Within DFT-PBEsol, Cu$_2$PtY$_3$Cd$_2$Mg (Amm2) is found to have a DOS near E$_F$ (about ±0.4 eV) of 0.810 states/eV per atom and an excess enthalpy over a mechanical mixture of P$\bar{6}$2m Mg$_3$Y$_3$PtCu$_2$ and P$\bar{6}$2m Cd$_3$Y$_3$PtCu$_2$ of -6.886 meV atom⁻¹. MgCd3Sn2O8 (Pm) was studied in r²SCAN+D3(BJ)-ATM (remark: doubtful), where its directionally averaged hole effective mass (harmonic mean) equals 2.606 m₀.